| formula | system | functional | remark | ground-state QTAIM charge of W [e] | atoms-in-molecules (AIM) charge on W with the core vacancy present and its charge counted [e] | range (max − min) of W 4f7/2 shifts over like atoms in the initial-state approximation [eV] |
|---|---|---|---|---|---|---|
| clean (110) surface of tungsten | surface W atom (bonded to H and 10 W; level with the adsorbate-free surface's top heavy atom; one of 2 alike) beside the adsorbed product of the step EtSH → SEt* + H* (EtSH dissociates at a bond to H), θ = 0.88 nm⁻² | r²SCAN on r²SCAN+rVV10 geometries | the product may have lower forms | 0.11 | -0.48 | 0.08 |